Simulation summary

* amorphous SiO<sub>2</sub> surface at a coverage of 4.1 OH per nm², C atom (in C8H25MoN4; bonded to 3 H and N; one of 8 alike) of reacted Mo(NMe2)4 (turned into C8H25MoN4 (with H from the slab, on O)), surface coverage 0.69 nm⁻²: PBEsol ΔSCF on r²SCAN+rVV10 geometries (remark: not checked against measurements; one small patch, and a learned potential made the glass; the surface is metastable, as it has a lower form; other products may be lower) core-level C 1s binding-energy shift (relative to C bonded to 3 H and N in gaseous Mo(NMe2)4) -0.26 eV